DFT results

| formula | case | method | remark | energy of the transition state relative to the neutral dangling bond alone and H2S in the gas [eV] |
|---|---|---|---|---|
| Ga dangling bond back-bonded to three N atoms near the interface of SiO2 on the polar faces of GaN | 0.7 Å into the GaN from interface 1, the Ga face, (0001), of GaN against SiO2, total charge 0, reaction: Ga• + H2S → Ga-SH + H | HISS | one path at one site in one model; the dangling bond's spin starts on another atom; a route with other bond changes is lower; the released atom ends up bonded, not free; not checked against measurements | 1.97 |